We ran DFT-r2SCAN on BaTiF6 in R-3m (+2.4% uniaxial strain along [11-20]) and found that its frequency of the lowest Γ-point optical mode (negative values denote imaginary frequencies) is -26.88 cm⁻¹, its mean electronic dielectric constant ε∞ is 2.509 and its n∞ (orientational average) is 1.584. We ran PET-OMat-S (machine-learned potential) on AlGa2P2As in I-4m2 and found that its frequency of the lowest Γ-point optical mode (negative values denote imaginary frequencies) is 81.75 cm⁻¹, its κl,avg (300 K) is 25.20 W/(m K), its in-plane (⊥ c) lattice thermal conductivity at room temperature is 28.16 W/(m K) and its average κL at room temperature (isotopically pure) is 25.58 W/(m K). We ran r²SCAN+D3(BJ)-ATM on Be3Cd3S2Se4 in P3m1 and found that its frequency of the lowest Γ-point optical mode (negative values denote imaginary frequencies) is 24.91 cm⁻¹, its mean electronic dielectric constant ε∞ is 5.833 and its n∞ (orientational average) is 2.415. When Cu2Mg2Ca3P4 in P-3m1 is calculated with MACE-MPA-0 (machine-learned potential), the frequency of the lowest Γ-point optical mode (negative values denote imaginary frequencies) is 74.58 cm⁻¹. When Mo2NbSi6 in C222 (-2% biaxial strain in the (001) plane) is calculated with SevenNet-0 (machine-learned potential), the frequency of the lowest Γ-point optical mode (negative values denote imaginary frequencies) is 93.33 cm⁻¹. When ordered Mg0.25Hg0.75Se in P-43m is calculated with PET-OMAD-S (machine-learned potential), the frequency of the lowest Γ-point optical mode (negative values denote imaginary frequencies) is 12.71 cm⁻¹. We ran DFT-PBEsol on Ni2PtMo in I4/mmm and found that its frequency of the lowest Γ-point optical mode (negative values denote imaginary frequencies) is 154.1 cm⁻¹, its e-ph resistivity at room temperature (I ∥ ab) is 12.32 uOhm cm, its phonon-limited electrical resistivity ρc at room temperature is 48.67 uOhm cm, its dimensionless electron–phonon coupling λel-ph is 0.351 and its mean free path of electrons at room temperature is 5.532 nm. When HP3-SiS2 is calculated with DFT-r2SCAN, the frequency of the lowest Γ-point optical mode (negative values denote imaginary frequencies) is 125.1 cm⁻¹, the κl,avg (300 K) is 14.98 W/(m K), the in-plane (⊥ c) lattice thermal conductivity at room temperature is 13.54 W/(m K), the lattice thermal conductivity parallel to c (300 K) is 17.87 W/(m K) and the average κL at room temperature (isotopically pure) is 15.26 W/(m K). We ran DFT-PBEsol on In4GeBi2S in I-42m (on the lattice of In4GeSb2S) and found that its frequency of the lowest Γ-point optical mode (negative values denote imaginary frequencies) is 17.02 cm⁻¹. When Zn2Cu2CaB in P4/mmm is calculated with DFT-HSE06, the frequency of the lowest Γ-point optical mode (negative values denote imaginary frequencies) is -91.76 cm⁻¹. We ran PET-OMAD-S (machine-learned potential) on ZnCdMgSe3 in R3m and found that its frequency of the lowest Γ-point optical mode (negative values denote imaginary frequencies) is 34.10 cm⁻¹, its κl,avg (300 K) is 4.886 W/(m K), its in-plane (⊥ c) lattice thermal conductivity at room temperature is 5.516 W/(m K), its lattice thermal conductivity parallel to c (300 K) is 3.627 W/(m K) and its average κL at room temperature (isotopically pure) is 5.026 W/(m K). When Ir3BaB2 in P6/mmm is calculated with PET-OMat-S (machine-learned potential), the frequency of the lowest Γ-point optical mode (negative values denote imaginary frequencies) is 77.96 cm⁻¹. When Ag2CuZn in P4mm is calculated with DFT-HSE06, the frequency of the lowest Γ-point optical mode (negative values denote imaginary frequencies) is 96.43 cm⁻¹. We ran PBEsol+D3(BJ) on Be6S5O in P31m (+0.8% biaxial strain in the (0001) plane) and found that its frequency of the lowest Γ-point optical mode (negative values denote imaginary frequencies) is 170.2 cm⁻¹, its mean electronic dielectric constant ε∞ is 5.366, its n∞ (orientational average) is 2.316 and its refractive index difference ne − no is 0.023. We ran DFT-HSE06 on Y4S4TeSe in C2/m and found that its frequency of the lowest Γ-point optical mode (negative values denote imaginary frequencies) is 16.01 cm⁻¹. We ran SevenNet-0 (machine-learned potential) on Sc2CuLiS4 in I-42m (on the lattice of LiCuSc2Se4) and found that its frequency of the lowest Γ-point optical mode (negative values denote imaginary frequencies) is 47.53 cm⁻¹. We ran GFN1-xTB (tight binding) on Ga2In3B2P7 in R3m and found that its frequency of the lowest Γ-point optical mode (negative values denote imaginary frequencies) is 26.23 cm⁻¹. When MgSrBaB2O6 in Cm is calculated with DFT-PBEsol, the frequency of the lowest Γ-point optical mode (negative values denote imaginary frequencies) is 83.25 cm⁻¹, the mean electronic dielectric constant ε∞ is 3.386 and the n∞ (orientational average) is 1.840. We ran HISS on FeNbV2 in Fm-3m and found that its frequency of the lowest Γ-point optical mode (negative values denote imaginary frequencies) is 207.1 cm⁻¹. We ran DFT-r2SCAN on GaAl6P4As3 in R3m (+2% biaxial strain in the (11-20) plane) and found that its frequency of the lowest Γ-point optical mode (negative values denote imaginary frequencies) is 47.35 cm⁻¹. When ordered Hf0.5Zr0.5O2 in I-4m2 (-0.75% biaxial strain in the (001) plane) is calculated with DFT-r2SCAN, the frequency of the lowest Γ-point optical mode (negative values denote imaginary frequencies) is 129.7 cm⁻¹, the κl,avg (300 K) is 13.44 W/(m K), the in-plane (⊥ c) lattice thermal conductivity at room temperature is 16.75 W/(m K), the lattice thermal conductivity parallel to c (300 K) is 6.825 W/(m K) and the average κL at room temperature (isotopically pure) is 13.53 W/(m K). When In2MgSe4 in P-42m is calculated with DFT-r2SCAN, the frequency of the lowest Γ-point optical mode (negative values denote imaginary frequencies) is 55.97 cm⁻¹. When Al2CaSi2O8 in P-3 is calculated with DFT-r2SCAN, the frequency of the lowest Γ-point optical mode (negative values denote imaginary frequencies) is 119.8 cm⁻¹. When RuSn2 in I4/mcm (+1.6% biaxial strain in the (100) plane, other dimensions held) is calculated with DFT-HSE06, the frequency of the lowest Γ-point optical mode (negative values denote imaginary frequencies) is 85.00 cm⁻¹.